Simulation summary

| compound | symmetry | case | functional | remark | result |
|---|---|---|---|---|---|
| NaLiMo2O4 | C2/m | -0.8% biaxial strain in the (100) plane | GGA-PBE | doubtful | electronic DOS in a window of about ±0.2 eV centered on the Fermi energy 0.110 states/eV per atom |
| ScGa2Al3N6 | P3m1 | - | MACE-MPA-0 (machine-learned potential) | - | compression modulus 161 GPa |
| CuCoAl2 | Fm-3m | - | r²SCAN | - | V/N 12.1 Å³/atom |
| ordered PbZr0.5Ti0.5O3 | Amm2 | - | HSE | - | computed E_g^dir 3.523 eV |
| ordered Ga0.5Al0.5As0.5Sb0.5 | Pmm2 | - | HSE | - | computed E_g^dir 1.037 eV |
| ZrHf2NbN4 | Cmmm | -2.4% uniaxial strain along [010] | MACE-MPA-0 (machine-learned potential) | - | elastic strain energy 10.10 meV per atom; axial stress under uniaxial loading (tensile positive) -12.05 GPa |
| CoAg | Cmmm | at the lattice parameters of CoCu | PW91 | - | magnetic moment per atom 0.72 μB/atom |
| rutile GeO2 | P42/mnm | [110]–[001] shear strain: +1.12% | rigid-ion Morse (force field) | - | frequency of the lowest Γ-point optical mode (negative values denote imaginary frequencies) 217.1 1/cm |
| ordered In0.25Ga0.25Sc0.5N | P-42m | - | GGA-PBE | - | mass per unit volume 4.816 g/cc; average nearest-neighbor distance 2.056 Å; length of lattice vector a 4.871 Å; c 4.802 Å; mean bond length between the Sc site and its 4 nearest neighbours 2.104 Å |
| NaFeMnO4 | Imma | - | GGA-PBE | not the ground state | V/N 11.4 Å³/atom |
| Ga2AlSb3 | Imm2 | - | GGA-PBEsol | - | mass per unit volume 5.102 g/cc; average nearest-neighbor distance 2.650 Å; length of lattice vector a 4.343 Å; unit-cell edge length b 13.01 Å; c 6.124 Å; mean bond length between the Sb site and its 4 nearest neighbours 2.656 Å |
| Si7C3 | R3m | - | GFN1-xTB (tight binding) | doubtful: it relaxed to a cell whose proportions differ from the given one's by over 8% | C33 301.6 GPa; C44 59.09 GPa; Voigt-Reuss-Hill Poisson ratio ν_VRH 0.269; empirically predicted hardness H_V 10.66 GPa; longitudinal sound velocity v_l (polycrystalline) 9.351 km/s; S-wave velocity of the polycrystalline material 5.256 km/s |
| wurtzite CuCl | P63mc | +3% biaxial strain in the (0001) plane, other dimensions held | LDA | - | frequency of the lowest Γ-point optical mode (negative values denote imaginary frequencies) 38.15 1/cm |
| Cr2Pt3P2 | C2/c | - | GGA-PBE | - | length of lattice vector a 11.08 Å; unit-cell edge length b 5.416 Å; c 7.218 Å; β (conventional cell) 99.10 deg |
| ordered GaTe0.25Se0.5S0.25 | R3m | ε_biax = +1.5% in the (0001) plane | PBE+D3(BJ) | - | elastic strain energy 3.205 meV per atom; mean biaxial stress (tension positive) 1.454 GPa |
| Hf2TiNbO8 | P2/m | - | GGA-PBE | - | magnetic moment per atom 0.03 μB/atom |
| WVS4 | - | sheet, +2.4% biaxial strain in its plane | GGA-PBEsol | - | electronic DOS in a window of about ±0.2 eV centered on the Fermi energy 0.459 states/eV per atom; elastic strain energy 16.14 meV per atom; average in-plane stress (tensile positive) 3.557 N/m |
| B6N5P | Cm | - | LDA | - | V/N 10.6 Å³/atom |
| ordered GaP0.75As0.25 | Amm2 | uniaxial [100] strain of +0.75% | GGA-PBEsol | - | elastic strain energy 0.472 meV per atom; axial stress under uniaxial loading (tensile positive) 0.969 GPa |
| ScCd3Ag4 | Im-3m | - | vdW-DF-C09 | - | density of states at the Fermi energy 0.509 states/eV per atom |
| WC-type MoN | - | - | optB86b-vdW | doubtful: it includes the strain energy of another functional's geometry | ΔE relative to the NiAs-type structure 85.82 meV per atom |
| alpha-GeTe | R3m | - | HSEsol | - | computed E_g^dir 0.649 eV |
| Bi2SeTe2 | - | free-standing 2D crystal | BLYP | - | computed E_g^dir 1.161 eV |
| Cs4PtPdC4 | P-3m1 | - | GGA-PBEsol | - | V/N 28.3 Å³/atom |